Computed values

Crystal, Space group, Functional, Result
V3WMn2, P4/mmm, r2SCAN, electric field gradient Vzz at W 16.0 ×10²¹ V/m²; η of the EFG at W 0.00; electric field gradient Vzz at Mn -1.56 ×10²¹ V/m²; η of the EFG at Mn 0.00; absolute value of the nuclear quadrupole coupling constant of manganese 12.4 MHz; max. NQR freq. (Mn) 3.73 MHz
Ca3Hf3MoN8, No. 166, r2SCAN, cell volume per atom 13.3 Å^3/atom